DFT results

Formula & Space group & System & Method & Remark & Result \\
\hline
diamond-cubic Ge & #227 & Si$_\text{Ge}$-Li$_\text{i}$, at the measured lattice, charge +1, C2v symmetry, local vibrational mode: the 6th highest of 6, shared by the defect's Si and Li & DFT (r2SCAN) & - & harmonic wavenumber 348 cm-1; harmonic wavenumber (⁶Li in place of ⁷Li at the defect's Li) 352 cm-1; harmonic wavenumber (³⁰Si in place of ²⁸Si at the defect's Si) 340 cm-1 \\
OH-covered monoclinic HfO$_2$($\bar{1}$11) (2.3 terminal OH nm⁻², 2.3 bridging OH nm⁻²) & - & band of the antisymmetric S-O stretch of O bonded to Hf and S (one mode per cell) at the reacting site after the step OH* + MeSO3H → O3SMe* + H2O, simulation cell of 1.3 nm² & DFT (PBEsol) & such values missed their lab check in r2SCAN+rVV10; the product may have lower forms & harmonic wavenumber 1088 cm-1 \\
(101)-oriented alpha-cristobalite SiO$_2$ with 4.9 Q3 Si-OH surface sites per nm² & - & band of the O-H stretch of hydrogen-bonded OH bonded to Si (the higher in wavenumber of 2 such; one mode per cell) at the reacting site after the step O-H* + SiMe3(OMe) → O-SiMe2(OMe)* + CH4, simulation cell of 1.6 nm² & rev-vdW-DF2 & such values missed their lab check in r2SCAN+rVV10; the product may have lower forms & harmonic wavenumber 3425 cm-1 \\
4H-SiC & - & B$_\text{Si}$-B$_\text{Si}$, 4H polytype, charge -1, C1 symmetry, local vibrational mode: the highest of 5, mostly of atoms other than the defect's B and B, in a phonon gap & DFT (r2SCAN) & its lab check passed, but had no case like this & harmonic wavenumber 718 cm-1; harmonic wavenumber (¹⁰B in place of ¹¹B at both of the defect's B) 719 cm-1; harmonic wavenumber (¹³C in place of ¹²C at a C 1.65 Å from the defect's B) 711 cm-1 \\
a-InGaZnO$_4$ surface at a coverage of 6.9 OH/nm² & - & band of the Si-H stretch of SiH2 bonded to N and O (the higher in wavenumber of 2 such; one mode per cell) at the reacting site before the step O-H* + O-SiH2(NHtBu)* → (O)2SiH2* + tBuNH2 (earlier: SiH2(NHtBu)2 binds at O-H and loses NHtBu as tBuNH2), simulation cell of 1.2 nm² & r2SCAN+rVV10 & such values missed their lab check in r2SCAN+rVV10; one small patch, and a learned potential made the glass & harmonic wavenumber 2243 cm-1; anharmonic wavenumber (Morse estimate) 2167 cm-1; harmonic wavenumber with D in place of H 1614 cm-1 \\
wurtzite GaN & P63mc & As on N's site next to B on Ga's site, charge 0, Cs symmetry, local vibrational mode: the 3rd highest of 5, in a phonon gap & RPBE at r2SCAN's lattice & its lab check passed, but had no case like this & harmonic wavenumber 442 cm-1 \\
pristine Ru(0001) & - & band of the bend of CH bonded to two C and Ru (the 5th highest in wavenumber of 6 such; one mode per cell) at the reacting site before the step C5H5* → C5H4* + H* (earlier: Cp is adsorbed alone), simulation cell of 1.0 nm² & DFT (PBEsol) & such values missed their lab check in r2SCAN+rVV10 & harmonic wavenumber 858 cm-1 \\
HfZrO4 & Pc & W on Hf's site next to interstitial O, polar orthorhombic phase, Hf and Zr in alternate (001) planes, charge 0, at a 3-fold site of O, C1 symmetry, local vibrational mode: the 2nd highest of 2, mostly of atoms other than the defect's O & DFT (r2SCAN) & its lab check passed, but had no case like this; may lie within the host's longitudinal optical band & harmonic wavenumber 819 cm-1; harmonic wavenumber (¹⁸O in place of ¹⁶O at the defect's O) 814 cm-1; harmonic wavenumber (¹⁸O in place of ¹⁶O at an O 2.44 Å from the defect's O) 800 cm-1 \\
Ir(111), with a quarter layer of O in fcc hollows (2×2) & - & band of the C-C stretch of CH bonded to two C and Ru (mixed with the bend of CH bonded to two C and Ru; the 2nd highest in wavenumber of 4 such; 5 modes per cell) at the reacting site after the step Ru(EtCp)2 → C14H17Ru* + H* (Ru(EtCp)2 dissociates at a C-H bond of an ethyl's CH3), simulation cell of 1.0 nm² & DFT (PBEsol) & such values missed their lab check in r2SCAN+rVV10; the product may have lower forms & harmonic wavenumber (intensity-weighted mean) 1368 cm-1 \\
adsorbate-free β-Si$_3$N$_4$(0001) surface & - & band of the C-C stretch of CH3 bonded to C (mixed with the N-C stretch of CH3 bonded to N; the 2nd highest in wavenumber of 3 such; 2 modes per cell) at the reacting site after the step Hf(NEtMe)4 → Hf(NEtMe)3* + NEtMe*, simulation cell of 1.5 nm² & DFT (PBEsol) & such values missed their lab check in r2SCAN+rVV10; the product may have lower forms & harmonic wavenumber (intensity-weighted mean) 984 cm-1 \\
cubic Sc$_2$O$_3$ & #206 & Vac$_\text{O}$-H$_\text{i}$, charge 0, C1 symmetry, local vibrational mode: the highest of 2 & PBEsol at r2SCAN's lattice & the H fills the vacancy & harmonic wavenumber 1194 cm-1 \\
bare InP(110) & - & band of the symmetric N-C stretch of CH3 bonded to N (one mode per cell) at the reacting site after the step SiMe3(NMe2) → SiMe3* + NMe2*, simulation cell of 1.5 nm² & rev-vdW-DF2 & the product may have lower forms & harmonic wavenumber 935 cm-1 \\
CaF$_2$ & #225 & O$_\text{F}$-O$_\text{F}$, charge +1, D2h symmetry, local vibrational mode: the highest of 2, mainly a stretch of O-O & HSE06 at r2SCAN's lattice & - & harmonic wavenumber 1282 cm-1 \\
diamond cubic Si & #227 & B$_\text{Si}$-Cr$_\text{i}$, charge 0, C3v symmetry, local vibrational mode: the only one found about its light atoms & HSE06 at r2SCAN's lattice & further local modes may be missing & harmonic wavenumber (64-site cell, one k-point) 700 cm-1 \\
pristine Mo(110) & - & band of the rock of CH3 bonded to Al and Mo (mixed with the rock of CH3 bonded to Al; the lower in wavenumber of 2 such; one mode per cell) at the reacting site after the step AlMe3 → AlMe2* + Me*, simulation cell of 1.1 nm² & DFT (PBEsol) & such values missed their lab check in r2SCAN+rVV10; the product may have lower forms & harmonic wavenumber 591 cm-1 \\
zinc-blende GaAs & F-43m & N on As's site next to a vacancy of Ga, charge -3, C3v symmetry, local vibrational mode: the 2nd highest of 2 & PBEsol at r2SCAN's lattice & - & harmonic wavenumber (64-site cell, one k-point) 300 cm-1 \\